Crystal & Symmetry & Functional & Remark & Enthalpy of formation [eV atom⁻¹] \\
\hline
trigonal LaCu$_3$P$_2$ & P$\bar{3}$m1, no. 164 & LAK & doubtful: it includes the strain energy of another functional's geometry & -0.64 \\